ordered YGaAl0.5In0.5N3 (P1, #1), -1.5% [001] uniaxial strain by LDA → distance from yttrium to the furthest atom in its first coordination sphere 2.315 Å, mean strain normal to the load axis 0.576 %
high-temperature barium germanate by MACE-MPA-0 (machine-learned potential) → energy per atom referenced to the Pm-3m structure -236.5 meV atom⁻¹
LuIn2GaO6 (P-6m2) by PBE → static dielectric constant 18.7
ordered NiSi0.25Ge0.75 (Pm, #6), (001) biaxial strain, ε = +3% by PBE → distance from germanium to the furthest atom in its first coordination sphere 2.933 Å, (001) out-of-plane strain -3.324 %
HfSiC2 (P6_3mc, #186) by SCAN → volume per atom 12.9 Å^3/atom
ordered Ge0.8Sn0.2Se (I4/mmm, #139) by PET-OMat-S (machine-learned potential) (remark: without LO-TO splitting) → highest optical phonon frequency at Γ 172 1/cm
ZrMoCN (R3m) by PBE → volume per atom 11.3 Å^3/atom
ordered TiSi0.5Ge0.5N2O (P1, #1), (001) biaxial strain, ε = -1% by MACE-MPA-0 (machine-learned potential) → energy relative to the unstrained structure 1.100 meV atom⁻¹, half-trace of the in-plane stress tensor (compression negative) -1.143 GPa
YInAl2N4 (Pmm2, #25) by PBE (remark: doubtful) → conduction-band effective mass 0.18 m_e
CsCl-type TiRu by PBEsol → length of lattice vector a 3.045 Å, crystal density 8.758 g cm⁻³, average nearest-neighbor distance 2.637 Å, minimum distance from Ru to its nearest neighbors 2.637 Å, distance from ruthenium to the furthest atom in its first coordination sphere 2.637 Å; vs experiment: a = 3.067 Å (B2)
GaInSb2Te6, sheet by HSE06+D3(BJ) (remark: doubtful: the step to a band edge, which was taken from another method's bands, may not hold here) → VBM depth below vacuum 4.86 eV
ordered BiSbSe1.5Te1.5 (Pm, #6) by HSE06 → theoretical band gap 0.37 eV